According to PET-OMat-S+D3(BJ) (machine-learned potential), K$_2$HgGeSe$_4$ (I$\bar{4}$2m, tetragonal) has a lowest optical phonon at the zone centre (negative if imaginary) of 36.67 cm⁻¹.